Simulation summary

Within PET-MAD-S 1.6 (machine-learned potential), Tl2YAuCl6 in Fm-3m is found to have a V/N of 30 A^3/atom.